Simulation summary

compound  space group  functional  shear elastic modulus [GPa]  Young's modulus E [GPa]  transverse contraction ratio  calculated density [g/cm3]  inverse volume compressibility [GPa]  universal elastic anisotropy index
intermetallic NbNiRhIr  Pmmm  r²SCAN  142  364  0.28  13.3  272  0.33